formula	symmetry	system	method	remark	result	measured
trigonal PdCo	P-3m1	-	DFT-PBE	not the ground state	net spin moment 0.00 μ_B/atom	PdCo (phase not stated): saturation moment per atom = 1.16 μB
cinnabar-phase HgSe	P3121	-	DFT (r2SCAN)	doubtful: it includes the strain energy of another functional's geometry	heat of formation -0.10 eV per atom	HgSe (sphalerite, F-43m): formation enthalpy = -58.6 kJ/mol
orthorhombic AlTaO4	Pbcn	biaxial ε∥ = -0.8%, (010) plane	hybrid DFT (HSE06)	-	calculated Eg 5.02 eV	-
cubic Pd2Si	Fm-3m	biaxial ε∥ = +1%, (001) plane	PET-OMat-S (machine-learned potential)	-	lowest optical phonon frequency at Γ (imaginary shown as negative) 175.7 cm^-1	-
tetragonal AgGa2	P4/mmm	-	DFT-PBE	-	density ρ 7.236 g cm⁻³; mean nearest-neighbor separation 2.640 Å; unit-cell edge length a 3.012 Å; c lattice constant 6.256 Å; average nearest-neighbor distance at the 12-coordinate Ag site 2.886 Å	-
monoclinic ordered NiSi0.25Ge0.75	Pm	applied [001]–[010] shear of +1.2%	DFT (r2SCAN)	-	N(E) within ~0.2 eV of EF 0.267 states/eV per atom; E_strain 0.530 meV/atom; shear component of the stress tensor 1.081 GPa	-
hexagonal TaW2Mo2C5	P-6m2	P-6m2 chemical order, 7% hetero-pairs	DFT (LDA)	doubtful: it includes the strain energy of another functional's geometry	heat of formation -0.29 eV per atom	-
tetragonal ScAsO4	I41/a	-	MACE-MPA-0 (machine-learned potential)	-	heat of formation -2.38 eV per atom	-
monoclinic AgCu4As3S4	Pm	at 8 GPa	PBE+D3(BJ)	-	calculated Eg 0.00 eV	-
VS2	-	ultrathin sheet, fixed VSe2 cell	DFT-PBE	-	maximum local spin moment 1.033 μ_B	-
monoclinic MnFe5Co	Cm	-	DFT-PBE	-	unit-cell edge length a 8.516 Å; b-axis length 4.007 Å; c lattice constant 4.713 Å; density ρ 8.158 g cm⁻³; mean nearest-neighbor separation 2.448 Å; β (conventional cell) 95.77 °	-
triclinic KCaCoF6	P1	-	PBE+U	-	volume per atom 15.9 Å³ per atom	-